Calculated properties

| Formula | Space group | Case | Theory | Result |
|---|---|---|---|---|
| zinc-blende Si$_{0.5}$Ge$_{0.5}$ | - | under uniaxial strain of -3.6% in the [001] direction | r²SCAN | strain energy E$_{s}$ 10.37 meV/atom; axial stress under uniaxial loading (tensile positive) -4.205 GPa |
| tetragonal Mn$_{3}$Ag$_{2}$ | I4/mmm | - | HSE | calculated electronic band gap 0.00 eV |